DFT results

At the HSE06, with the vacuum from r2SCAN+rVV10 level, the (001) surface of TaS2I2 in P-1 shows an IP_HSE06 of 5.70 eV and a depth of the HSE06 conduction band edge below the vacuum level at the most stable surface of 3.48 eV.

According to HSE06, with the vacuum from r2SCAN+rVV10, the (001) surface of Na2BaSrAs2 in P4/nmm has an IP_HSE06 of 2.03 eV and an E_vac − E_C (HSE06) of 0.99 eV.

According to HSE06, with the vacuum from r2SCAN+rVV10, the (10-14) surface of Be2Al2SnO7 in R32 has an IP_HSE06 of 9.38 eV and an E_vac − E_C (HSE06) of 4.79 eV.

According to HSE06, with the vacuum from r2SCAN, the (112) surface of lutetium orthotantalate (LuTaO4) in I4_1/a (against: SiC) has an IP_HSE06 of 8.70 eV and an E_vac − E_C (HSE06) of 2.66 eV.

At the HSE06, with the vacuum from r2SCAN+rVV10 level, the (001) surface of ottemannite ditin trisulfide in Pnma shows an IP_HSE06 of 5.37 eV and a depth of the HSE06 conduction band edge below the vacuum level at the most stable surface of 4.34 eV. When Sn2S3 (Pnma) is measured, the ionisation energy is 4.66 eV (single crystal, 300 K, XPS) and the electron affinity is 3.56 eV (single crystal, 300 K, XPS and IPES).

At the HSE06, with the vacuum from r2SCAN level, the (10-10) surface of 2H-AuAlO2 in P6_3/mmc (against: TiO2) shows an IP_HSE06 of 5.51 eV and an E_vac − E_C (HSE06) of 3.73 eV.

According to HSE06, with the vacuum from r2SCAN+rVV10, the (001) surface of TlGaSi3As4 in C2/m has an IP_HSE06 of 3.47 eV and an E_vac − E_C (HSE06) of 2.67 eV.

According to HSE06, with the vacuum from r2SCAN+rVV10, the (10-10) surface of ZnInIO6 in P321 has an IP_HSE06 of 9.40 eV and a depth of the HSE06 conduction band edge below the vacuum level at the most stable surface of 6.19 eV.